First-principles data

With r²SCAN, we obtain for an In atom (neighbours O at 2.11, 2.13, 2.20, 2.30 and 2.38 Å; H at 1.81 Å; nearest metal In at 3.22 Å; 1.81 Å from the defect) at an O vacancy holding two H (charge 0; as two H on metals; the missing O was bonded to 4 In; nearest metals In at 2.2 Å, In at 2.2 Å, In at 2.2 Å, In at 2.4 Å and In at 3.7 Å) in amorphous InGaO_x (In/Ga = 3/1) (remark: such values missed their lab check, which had only other elements; a learned potential made the glass) a quadrupole coupling C_Q of ¹¹⁵In of -241 MHz and a field-gradient asymmetry η of 0.16.
With LAK on r2SCAN geometries, we obtain for an In atom (bonded to 6 O; 2.54 Å from the defect) at interstitial H (charge -1; as a hydroxyl; nearest metals Zn at 2.4 Å, In at 2.5 Å, Zn at 2.8 Å, Zn at 2.8 Å and Zn at 2.9 Å) in amorphous InZnO_x (In/Zn = 2/1) (remark: such values missed their lab check, which had only other elements; a learned potential made the glass; it may ionize in a larger cell; metals trap two of the electrons, and in HSE06 such forms are almost never as stable as charge +1; includes a lasting rearrangement of the glass) a quadrupole coupling C_Q of ¹¹⁵In of 124 MHz.
Calculations on an In atom (bonded to 6 O; 2.41 Å from the defect) at an O vacancy (charge +2; the missing O was bonded to 3 In and 1 Zn; nearest metals In at 2.1 Å, In at 2.4 Å, In at 2.7 Å, Zn at 2.8 Å and Zn at 3.4 Å) in amorphous oxide with a metal composition of In:Ga:Zn = 2:1:3 with HSE06 on r2SCAN geometries (remark: such values missed their lab check, which had only other elements; a learned potential made the glass; includes a lasting rearrangement of the glass) yield a quadrupole coupling C_Q of ¹¹⁵In of -175 MHz.
With LAK on r2SCAN geometries, we obtain for an In atom (bonded to 5 O; to 6 O without the defect; 2.18 Å from the defect) at an O vacancy (charge 0; the missing O was bonded to 4 In; nearest metals In at 1.8 Å, In at 1.9 Å, In at 2.2 Å, In at 2.9 Å and In at 3.5 Å) in amorphous In2O3 (remark: such values missed their lab check, which had only other elements; a learned potential made the glass; it may ionize in a larger cell) a quadrupole coupling C_Q of ¹¹⁵In of -196 MHz.
Calculations on an In atom (bonded to 5 O; 3.70 Å from the defect) at an O vacancy holding one H (charge -1; as H on metal; the missing O was bonded to 3 In; nearest metals In at 1.7 Å, In at 1.7 Å, In at 2.2 Å, Zn at 3.1 Å and Zn at 3.3 Å) in amorphous InGaZnO4 of low density (4.75 g/cm³) with LAK on r2SCAN geometries (remark: such values missed their lab check, which had only other elements; a learned potential made the glass; it may ionize in a larger cell; metals trap two of the electrons, and in HSE06 such forms are almost never as stable as charge +1) yield a quadrupole coupling C_Q of ¹¹⁵In of 403 MHz.
With r²SCAN, we obtain for an In atom (bonded to 6 O; 2.63 Å from the defect) at interstitial H (charge -1; as a hydroxyl; nearest metals In at 2.6 Å, In at 2.6 Å, In at 2.7 Å, Zn at 2.9 Å and In at 2.9 Å) in amorphous InZnO_x (In/Zn = 5/1) (remark: such values missed their lab check, which had only other elements; a learned potential made the glass; it may ionize in a larger cell; metals trap two of the electrons, and in HSE06 such forms are almost never as stable as charge +1; includes a lasting rearrangement of the glass) a quadrupole coupling C_Q of ¹¹⁵In of 63 MHz and a field-gradient asymmetry η of 0.35.
Calculations on an In atom (bonded to 6 O; 3.79 Å from the defect) at an O vacancy holding one H (charge -1; as H on metal; the missing O was bonded to 4 In; nearest metals In at 1.9 Å, In at 1.9 Å, In at 2.2 Å, In at 2.7 Å and In at 3.9 Å) in amorphous oxide with a metal composition of In:Ga:Zn = 4:1:1 with LAK on r2SCAN geometries (remark: such values missed their lab check, which had only other elements; a learned potential made the glass; it may ionize in a larger cell; metals trap two of the electrons, and in HSE06 such forms are almost never as stable as charge +1) yield a quadrupole coupling C_Q of ¹¹⁵In of 200 MHz.
Calculations on an In atom (bonded to 5 O at 2.04 to 2.17 Å) in amorphous oxide with a metal composition of In:Ga:Zn = 3:2:1 (defect-free, melt-quenched sample 8) with r²SCAN (remark: such values missed their lab check, which had only other elements; a learned potential made the glass) yield a quadrupole coupling C_Q of ¹¹⁵In of -212 MHz and a field-gradient asymmetry η of 0.87.
Calculations on an In atom (bonded to 6 O; 3.85 Å from the defect) at an O vacancy with two H 4.3 Å away (charge 0; as two H on metals; the missing O was bonded to 4 In; the metals nearest to the vacant site are In at 2.2 Å, In at 2.7 Å, In at 2.7 Å, In at 2.9 Å and Zn at 3.0 Å) in amorphous InZnO_x (In/Zn = 1/2) with r²SCAN (remark: such values missed their lab check, which had only other elements; a learned potential made the glass; includes a lasting rearrangement of the glass) yield a quadrupole coupling C_Q of ¹¹⁵In of 202 MHz and a field-gradient asymmetry η of 0.19.
Calculations on an In atom (bonded to 5 O at 2.05 to 2.23 Å) in amorphous In-Ga oxide (In:Ga = 2:1) (defect-free, quenched sample 3) with HSE06 on r2SCAN geometries (remark: such values missed their lab check, which had only other elements; a learned potential made the glass) yield a quadrupole coupling C_Q of ¹¹⁵In of 109 MHz.
With HSE06 on r2SCAN geometries, we obtain for an In atom (bonded to 5 O and 1 H; to 5 O without the defect; 1.94 Å from the defect) at an O vacancy holding two H (charge 0; as two H on metals; the missing O was bonded to 2 In and 2 Ga; nearest metals Ga at 2.2 Å, Ga at 2.2 Å, In at 2.3 Å, In at 2.8 Å and In at 3.4 Å) in amorphous InGaO_x (In/Ga = 1/1) (remark: such values missed their lab check, which had only other elements; a learned potential made the glass; the sign means little, as η is near 1) a quadrupole coupling C_Q of ¹¹⁵In of -132 MHz.
Calculations on an In atom (bonded to 5 O at 2.08 to 2.13 Å) in amorphous InGaO_x (In/Ga = 1/5) (defect-free, melt-quenched sample 7) with r²SCAN (remark: such values missed their lab check, which had only other elements; a learned potential made the glass) yield a quadrupole coupling C_Q of ¹¹⁵In of 161 MHz and a field-gradient asymmetry η of 0.15.
Calculations on an In atom (bonded to 6 O; 3.35 Å from the defect) at an O vacancy holding two H (charge 0; as two H on metals; the missing O was bonded to 2 Ga and 2 Zn; nearest metals Zn at 1.9 Å, Ga at 2.0 Å, Ga at 2.1 Å, Zn at 2.4 Å and Zn at 3.4 Å) in amorphous oxide with a metal composition of In:Ga:Zn = 1:3:2 with HSE06 on r2SCAN geometries (remark: such values missed their lab check, which had only other elements; a learned potential made the glass) yield a quadrupole coupling C_Q of ¹¹⁵In of 235 MHz.
With HSE06 on r2SCAN geometries, we obtain for an In atom (bonded to 6 O; to 5 O without the defect; 3.30 Å from the defect) at an O vacancy holding one H (charge -1; as H on metal; the missing O was bonded to 1 Ga and 3 Zn; nearest metals Ga at 1.8 Å, Zn at 2.0 Å, Zn at 2.0 Å, Zn at 2.6 Å and In at 3.3 Å) in amorphous In-Ga-Zn oxide (In:Ga:Zn = 1:3:6) (remark: such values missed their lab check, which had only other elements; a learned potential made the glass; it may ionize in a larger cell; metals trap two of the electrons, and in HSE06 such forms are almost never as stable as charge +1) a quadrupole coupling C_Q of ¹¹⁵In of -87 MHz.
With LAK on r2SCAN geometries, we obtain for an In atom (bonded to 5 O; 3.02 Å from the defect) at an O vacancy holding one H (charge +1; as H on metal; the missing O was bonded to 1 In and 2 Ga; nearest metals Ga at 1.7 Å, Ga at 2.2 Å, In at 2.3 Å, In at 3.0 Å and Zn at 3.4 Å) in amorphous oxide with a metal composition of In:Ga:Zn = 2:1:1 (remark: such values missed their lab check, which had only other elements; a learned potential made the glass; the sign means little, as η is near 1) a quadrupole coupling C_Q of ¹¹⁵In of -193 MHz.
Calculations on an In atom (bonded to 6 O; 3.44 Å from the defect) at an O vacancy holding one H (charge -1; as H on metal; the missing O was bonded to 2 In and 2 Zn; nearest metals Zn at 1.9 Å, In at 2.2 Å, In at 2.3 Å, Zn at 2.3 Å and Zn at 3.0 Å) in amorphous oxide with a metal composition of In:Ga:Zn = 3:1:1 with LAK on r2SCAN geometries (remark: such values missed their lab check, which had only other elements; a learned potential made the glass; it may ionize in a larger cell; metals trap two of the electrons, and in HSE06 such forms are almost never as stable as charge +1) yield a quadrupole coupling C_Q of ¹¹⁵In of -252 MHz.
With r²SCAN, we obtain for an In atom (bonded to 5 O; 2.40 Å from the defect) at an O vacancy (charge +2; the missing O was bonded to 2 In, 1 Ga and 1 Zn; nearest metals In at 2.0 Å, Zn at 2.0 Å, In at 2.4 Å, Ga at 2.6 Å and Ga at 3.6 Å) in amorphous oxide with a metal composition of In:Ga:Zn = 2:3:1 (remark: such values missed their lab check, which had only other elements; a learned potential made the glass) a quadrupole coupling C_Q of ¹¹⁵In of 342 MHz and a field-gradient asymmetry η of 0.42.
Calculations on an In atom (bonded to 5 O; 3.82 Å from the defect) at an O vacancy (charge +2; the missing O was bonded to 3 Ga; nearest metals Ga at 1.7 Å, Ga at 2.3 Å, Ga at 2.3 Å, Ga at 3.4 Å and Ga at 3.6 Å) in amorphous oxide with a metal composition of In:Ga:Zn = 1:4:1 with LAK on r2SCAN geometries (remark: such values missed their lab check, which had only other elements; a learned potential made the glass) yield a quadrupole coupling C_Q of ¹¹⁵In of -346 MHz.
Calculations on an In atom (bonded to 6 O; 3.47 Å from the defect) at an O vacancy with one H 3.6 Å away (charge -1; as H on metal; the missing O was bonded to 3 In and 1 Zn; the metals nearest to the vacant site are In at 1.7 Å, In at 2.0 Å, In at 2.3 Å, In at 3.5 Å and In at 3.9 Å) in amorphous In-Ga-Zn oxide (In:Ga:Zn = 10:1:1) with LAK on r2SCAN geometries (remark: such values missed their lab check, which had only other elements; a learned potential made the glass; it may ionize in a larger cell; metals trap two of the electrons, and in HSE06 such forms are almost never as stable as charge +1; the sign means little, as η is near 1) yield a quadrupole coupling C_Q of ¹¹⁵In of 230 MHz.
With LAK on r2SCAN geometries, we obtain for an In atom (bonded to 6 O; 3.31 Å from the defect) at an O vacancy with one H 2.6 Å away (charge -1; as H on metal; the missing O was bonded to 2 In and 2 Zn; the metals nearest to the vacant site are In at 1.6 Å, In at 1.9 Å, Zn at 2.6 Å, Zn at 2.7 Å and Zn at 2.9 Å) in amorphous oxide with a metal composition of In:Ga:Zn = 5:1:6 (remark: such values missed their lab check, which had only other elements; a learned potential made the glass; it may ionize in a larger cell; metals trap two of the electrons, and in HSE06 such forms are almost never as stable as charge +1; the sign means little, as η is near 1) a quadrupole coupling C_Q of ¹¹⁵In of -121 MHz.
With HSE06 on r2SCAN geometries, we obtain for an In atom (neighbours O at 2.04, 2.07, 2.08, 2.29 and 2.35 Å; nearest metal Zn at 3.09 Å; 2.56 Å from the defect) at an O vacancy (charge +2; the missing O was bonded to 2 In and 2 Zn; nearest metals In at 2.1 Å, Zn at 2.4 Å, In at 2.6 Å, Zn at 2.8 Å and Zn at 2.8 Å) in amorphous In-Ga-Zn oxide (In:Ga:Zn = 5:1:3) (remark: such values missed their lab check, which had only other elements; a learned potential made the glass; includes a lasting rearrangement of the glass) a quadrupole coupling C_Q of ¹¹⁵In of 270 MHz and a field-gradient asymmetry η of 0.56.
With r²SCAN, we obtain for an In atom (bonded to 5 O; 2.98 Å from the defect) at interstitial H (charge -1; as H on metal; nearest metals Zn at 1.6 Å, In at 2.1 Å, In at 2.6 Å, In at 3.0 Å and In at 3.4 Å) in amorphous oxide with a metal composition of In:Ga:Zn = 2:1:2 (remark: such values missed their lab check, which had only other elements; a learned potential made the glass; usually not the lowest form at this charge) a quadrupole coupling C_Q of ¹¹⁵In of 179 MHz and a field-gradient asymmetry η of 0.87.
Calculations on an In atom (bonded to 6 O at 2.12 to 2.36 Å) in amorphous In-Zn oxide (In:Zn = 1:1) (defect-free, quenched sample 6) with HSE06 on r2SCAN geometries (remark: such values missed their lab check, which had only other elements; a learned potential made the glass) yield a quadrupole coupling C_Q of ¹¹⁵In of 195 MHz.
Calculations on an In atom (bonded to 6 O at 2.10 to 2.36 Å) in amorphous InGaO_x (In/Ga = 1/2) (defect-free, melt-quenched sample 7) with HSE06 on r2SCAN geometries (remark: such values missed their lab check, which had only other elements; a learned potential made the glass) yield a quadrupole coupling C_Q of ¹¹⁵In of 262 MHz.